ZnSiPSb [Cc, No. 9] by GGA-PBEsol -> hole mass (harmonic mean over directions) 0.177 m_e, shear modulus (Hill average) 41.67 GPa, Young's modulus (Hill average) 104.8 GPa, Poisson's ratio (Hill average) 0.258, longitudinal speed of sound in a polycrystal 5.302 km/s
CsAl5S8 [C2/m, No. 12] by GGA-PBEsol -> formation energy -1.18 eV/atom
VCu3 [Pmmn, No. 59] by r²SCAN -> transverse speed of sound in a polycrystal 2.866 km/s, elastic Debye temperature 419.1 K
Y2CoNi4Si3 [P-4m2, No. 115] by GGA-PBEsol -> density of states within about 0.2 eV of the Fermi level 0.826 states/eV per atom, spin polarisation near the Fermi level -21.05 %, largest spin moment on one atom 1.493 μB, magnetocrystalline anisotropy (positive for an easy axis) -0.041 meV/atom, magnetocrystalline anisotropy per volume (positive for an easy axis) -0.456 MJ/m³, orbital moment of the most magnetic element 0.101 μB